{"compound": "N-incorporated SiO₂ on Si(001)", "system": "Si atom (bonded to 1 O at 1.63 Å, 1 F at 1.64 Å and 2 Si at 2.33 to 2.34 Å; bonded to the added F; 1.3 Å into the Si from the interface) at a regular Si-Si bond with added 2 F (charge 0; 1.3 Å into the Si from the interface) in a stack", "method": "r²SCAN ΔSCF on HSE06 geometries", "remark": "atoms' shifts narrowly missed their lab check; one small model of the interface; the frozen core made Si's shifts 12% too large in test molecules", "Si 2p core-level shift relative to the same atom in the defect-free structure [eV]": 1.06}